First-principles data

Formula; System; Theory; Remark; Result
Ru(0001) (clean surface); "surface Ru atom (bonded to 9 Ru, and to Cl of the adsorbate; level with the adsorbate-free surface's top heavy atom; one of 4 alike) beside reacted SiCl4 (split into Cl3Si (on Ru) and Cl (on Ru)), coverage 0.99 per nm²"; r2SCAN ΔSCF on r2SCAN+rVV10 geometries; "its lab check passed, but had no case like this; other products may be lower"; "EB(Ru 3d5/2) (EF = 0, calibrated to one experimental line) 279.74 eV; Ru 3d5/2 relative binding energy (substrate line set to zero) -0.25 eV; Ru 3d5/2 core-level shift excluding final-state screening, relative to the same line of the substrate -0.20 eV; core-hole screening contribution to the Ru 3d5/2 BE shift relative to the substrate signal -0.05 eV"
clean (110) surface of RuAl; "surface Ru atom (bonded to 6 Al and 4 Ru, and to Cl of the adsorbate; 0.1 Å above the adsorbate-free surface's top heavy atom; one of 2 alike) beside intact adsorbed SiCl4, coverage 1.00 per nm²"; r2SCAN ΔSCF on r2SCAN+rVV10 geometries; "its lab check passed, but had no case like this; its calibration, in a metal, may not carry over; at best metastable, as a reacted form is lower"; EB(Ru 3d5/2) (EF = 0, calibrated to one experimental line) 278.66 eV